CaMnSnO4 [Imma] | r²SCAN+U | elastic constant (C44): 54.1 GPa | elastic constant (C55): 57.3 GPa | elastic constant (C66): 12.8 GPa
body-centered orthorhombic beryllium hydride | r2SCAN meta-GGA | elastic constant (C11): 50.2 GPa | elastic constant (C12): 2.0 GPa | elastic constant (C13): 3.0 GPa | elastic constant (C22): 73.8 GPa | elastic constant (C23): 13.4 GPa | elastic constant (C33): 94.7 GPa
SrMnCr2O8 [P-3m1] | r²SCAN+U | elastic constant (C11): 115 GPa | elastic constant (C12): 59.1 GPa | elastic constant (C13): 43.6 GPa | elastic constant (C33): 88.0 GPa | elastic constant (C44): 21.3 GPa | elastic constant (C14): 13.3 GPa
Mg3Hf2TiN6 [C2/m] | r2SCAN meta-GGA | elastic constant (C11): 334 GPa | elastic constant (C12): 109 GPa | elastic constant (C13): 134 GPa | elastic constant (C22): 477 GPa | elastic constant (C23): 57.7 GPa | elastic constant (C33): 409 GPa
HfTiSbP [P63mc] | r2SCAN meta-GGA | elastic constant (C11): 195 GPa | elastic constant (C12): 73.6 GPa | elastic constant (C13): 91.7 GPa | elastic constant (C33): 210 GPa | elastic constant (C44): 117 GPa
α-BiBr [C2/m] | r²SCAN+rVV10 | elastic constant (C11): 22.3 GPa | elastic constant (C12): 18.6 GPa | elastic constant (C13): 9.6 GPa | elastic constant (C22): 56.4 GPa | elastic constant (C23): 7.6 GPa | elastic constant (C33): 31.4 GPa
GdCu2 [Imma] | r2SCAN meta-GGA | elastic constant (C44): 15.9 GPa | elastic constant (C55): 27.9 GPa | elastic constant (C66): 15.7 GPa
MoRh6Ir2 [C2/m] | r2SCAN meta-GGA | elastic constant (C11): 529 GPa | elastic constant (C12): 221 GPa | elastic constant (C13): 159 GPa | elastic constant (C22): 474 GPa | elastic constant (C23): 221 GPa | elastic constant (C33): 529 GPa
SrCa3Cu [P21/m] | r2SCAN meta-GGA | elastic constant (C44): 4.4 GPa | elastic constant (C55): 10.5 GPa | elastic constant (C66): 13.6 GPa | elastic constant (C15): 1.7 GPa | elastic constant (C25): 2.2 GPa | elastic constant (C35): 1.2 GPa
KHo(CO3)2 [C2/c] | r2SCAN meta-GGA | elastic constant (C46): 4.9 GPa
Ti4SnC2Te [P-6m2] | r2SCAN meta-GGA | elastic constant (C11): 265 GPa | elastic constant (C12): 93.0 GPa | elastic constant (C13): 75.4 GPa | elastic constant (C33): 270 GPa | elastic constant (C44): 99.7 GPa
pyrite-type osmium diselenide | r2SCAN meta-GGA | elastic constant (C11): 381 GPa | elastic constant (C12): 67.0 GPa | elastic constant (C44): 97.9 GPa
La3AuSiS7 [P63] | r2SCAN meta-GGA | elastic constant (C11): 114 GPa | elastic constant (C12): 40.3 GPa | elastic constant (C13): 46.2 GPa | elastic constant (C33): 115 GPa | elastic constant (C44): 32.8 GPa
ScZn2Al2 [I4/mmm] | r2SCAN meta-GGA | elastic constant (C11): 151 GPa | elastic constant (C12): 64.6 GPa | elastic constant (C13): 52.9 GPa | elastic constant (C33): 182 GPa | elastic constant (C44): 56.8 GPa | elastic constant (C66): 65.5 GPa
Hf2N2Te [Immm] | r2SCAN meta-GGA | elastic constant (C44): 20.1 GPa | elastic constant (C55): 62.0 GPa | elastic constant (C66): 115 GPa
Ba2Cu2GaF12 [P-1] | r2SCAN meta-GGA | elastic constant (C24): 1.0 GPa | elastic constant (C25): 0.6 GPa | elastic constant (C26): -3.1 GPa | elastic constant (C34): -3.1 GPa | elastic constant (C35): -3.0 GPa | elastic constant (C36): -3.5 GPa